First-principles data

compound, system, theory, remark, initial-state O 1s core-level binding energy shift relative to the O average in the defect-free film [eV], initial-state oxygen 1s core-electron binding energy minus that of the same atom without the defect [eV]
amorphous indium gallium zinc oxide with an atomic ratio of In:Ga:Zn = 1:4:1, "O atom (bonded to 1 In and 2 Ga; 3.18 Å from the defect) at an O vacancy (charge +2; the missing O was bonded to 1 In, 1 Ga and 1 Zn; nearest metals Zn at 2.2 Å, In at 2.4 Å, Ga at 2.7 Å, Ga at 3.2 Å and Ga at 3.8 Å)", r2SCAN, "not checked against measurements; a learned potential made the glass; without the cell's charged background, about 0.2 eV higher per unit of positive charge; with the core hole its sign may differ", -0.29, -0.12